DFT results

Ba2Pb(OH)6 [R-3]; HSE06; computed smallest direct gap: 4.50 eV
CsAlGe3O8 [P-3m1]; r2SCAN+rVV10; computed smallest direct gap: 5.18 eV
barium carbonate [R3m]; PBE; computed smallest direct gap: 4.61 eV
Sr$_2$MgIrO$_6$ [I4/m]; r²SCAN; computed smallest direct gap: 0.63 eV